DFT results

When P42/nmc-phase Hf0.5Zr0.5O2 whose cation sites are 6.25% La and whose O sites are 1.56% vacant, the vacancies compensating the dopant (in-plane lattice fixed to the polar phase's (111) plane at +2% biaxial strain, most stable orientation of this phase, one Hf15Zr15La2O63 special quasirandom structure) is calculated with r2SCAN+rVV10 (remark: the tetragonal cell is distorted, and is tetragonal only on average), the effective coordination number of La is 7.1, the mean bond length of La is 2.419 Å, the effective coordination number of Hf is 6.4, the mean bond length of Hf is 2.129 Å, the effective coordination number of Zr is 6.4 and the mean bond length of Zr is 2.141 Å.